Calculated properties

formula; space group; case; functional; remark; defect formation energy [eV]
ScSe₂Y; P4/mmm; neutral Yᵢ center, supercell size: 32 atoms, reference: pure elements; DFT-PBEsol; doubtful: a label or description may not fit the structure that was computed; 2.83
MgRh2Ni; I-4m2; neutral N interstitial, 32-atom cell, from the pure elements; hybrid DFT (HSE06); doubtful: it includes the strain energy of another functional's geometry; 0.73
MoPtNi2; Pnma; neutral Mo-on-Ni antisite (site 2 of 2), 32-atom cell, from the pure elements; PET-OMat-S (machine-learned potential); -; 0.60
Al₄CoFe₂; I4/mmm; neutral Va(Fe) center, supercell size: 28 atoms, reference: pure elements; DFT-PBEsol; -; 0.78
Sr2AuIn6; P-3; neutral Sr vacancy, 27-atom cell, from the pure elements; r²SCAN+SOC; doubtful: it includes the strain energy of another functional's geometry; 2.30
F₆GaIn₂Na; Fm-3m; neutral In(Ga) center, supercell size: 40 atoms, reference: pure elements; PET-OMat-S (machine-learned potential); -; 0.73
Al₅As₃GaP₃; Pm; neutral Hᵢ center, supercell size: 24 atoms, reference: pure elements; DFT-PBEsol; -; 1.53
BiPd₁₄Pt; Amm2; neutral Va(Pd) center (site 2 of 7), supercell size: 32 atoms, reference: pure elements; r²SCAN+rVV10+SOC; doubtful: it includes the strain energy of another functional's geometry; 1.38
MgPb₃Sn₂Te₆; P-1; neutral Va(Te) center (next to 2 Mg, 3 Pb and 1 Sn), supercell size: 36 atoms, reference: pure elements; AM05; doubtful: it includes the strain energy of another functional's geometry; 2.28
AgCs₂F₆Sc; Fm-3m; neutral Agᵢ center, supercell size: 40 atoms, reference: pure elements; WC; doubtful: it includes the strain energy of another functional's geometry; 4.15
Li2TeCl6; P-31m; neutral Cl vacancy, 27-atom cell, from the pure elements; HSE06+D3(BJ); doubtful: it includes the strain energy of another functional's geometry; 2.05
NbW3S7Se; P3m1; neutral S vacancy (site 3 of 7), 36-atom cell, from the pure elements; r²SCAN+D3(BJ); -; 3.72
CdSeTe₇Zn₇; Pm; neutral Znᵢ center, supercell size: 32 atoms, reference: pure elements; SevenNet-l3i5 (machine-learned potential); -; 1.12
Cd₄Mg₂SSe₅; Pm; neutral Va(Se) center (site 5 of 5), supercell size: 48 atoms, reference: pure elements; DFT (LDA); doubtful: it includes the strain energy of another functional's geometry; 3.65
GaIrSrZn; R3m; neutral Va(Sr) center, supercell size: 32 atoms, reference: pure elements; GAM; doubtful: it includes the strain energy of another functional's geometry; 1.48
C₅NbSi₄; R3m; neutral Si(Nb) center, supercell size: 40 atoms, reference: pure elements; DFT (r2SCAN); -; -0.60
MgCu6O8; Fm-3m; neutral Mg interstitial, 30-atom cell, from the pure elements; mBEEF; doubtful: it includes the strain energy of another functional's geometry; -1.15
Mo₂Re₂S₅Te₃; Pm; neutral Va(Te) center (site 3 of 3), supercell size: 48 atoms, reference: pure elements; rVV10; -; 0.79
In₂MgSe₄; Fd-3m; neutral Va(In) center, supercell size: 28 atoms, reference: pure elements; hybrid DFT (HSE06); doubtful: it includes the strain energy of another functional's geometry; 5.85
Hf₂NiSi₂; P4/mbm; neutral Va(Si) center, supercell size: 30 atoms, reference: pure elements; BEEF-vdW; doubtful: it includes the strain energy of another functional's geometry; 2.45
AlAs₃In₅Sb₃; Amm2; neutral Al(Sb) center (6-fold site), supercell size: 24 atoms, reference: pure elements; PBEsol+D3(BJ); doubtful: it includes the strain energy of another functional's geometry; 0.99
La5Si3O; Fmmm; neutral La vacancy (14-fold site), 36-atom cell, from the pure elements; N12; doubtful: it includes the strain energy of another functional's geometry; 1.90
NbRu₃Si₂; P4/mmm; neutral Va(Ru) center (14-fold site), supercell size: 24 atoms, reference: pure elements; DFT (LDA); doubtful: it includes the strain energy of another functional's geometry; 2.02
Ge₃SSn₃Te₅; P1; neutral Sᵢ center, supercell size: 24 atoms, reference: pure elements; DFT (LDA); doubtful: it includes the strain energy of another functional's geometry; 0.43
Mo₄N₈RuTi₃; Cm; neutral Va(N) center (site 6 of 8), supercell size: 32 atoms, reference: pure elements; DFT (r2SCAN); -; 1.00
Zn8S3Se4Te; Pm; neutral Se interstitial, 32-atom cell, from the pure elements; PBEsol+D3(BJ); doubtful: it includes the strain energy of another functional's geometry; 1.78
MnRh3Ga2; P-3m1; neutral Ga vacancy, 36-atom cell, from the pure elements; hybrid DFT (HSE06); doubtful: it includes the strain energy of another functional's geometry; 3.91
Ta2Nb9; C2/m; neutral Nb vacancy (site 3 of 5), 33-atom cell, Nb-rich; DFT (r2SCAN); -; 3.01
C₄NbSi₂W; P3m1; neutral Va(Si) center (site 1 of 2), supercell size: 32 atoms, reference: pure elements; r²SCAN+SOC; -; 6.02
IrRu₅; P-62m; neutral Ru(Ir) center, 36-atom supercell, Ir-rich conditions; PET-MAD-S 1.6 (machine-learned potential); -; 0.25
BaGa₂Ge₂; Cmcm; neutral Va(Ba) center, supercell size: 30 atoms, reference: pure elements; DFT-PBEsol; -; 3.06
Ti3Cu; Pm-3n; neutral Ti vacancy, 32-atom cell, Ti-rich; hybrid DFT (HSE06); doubtful: it includes the strain energy of another functional's geometry; 2.42